Calculated properties

gaseous Zr(OMe)4(NH3)⁺, doublet, cation of: amminetetramethoxozirconium by ωB97X-D3(BJ) -> largest angle subtended at Zr by two O atoms 121 °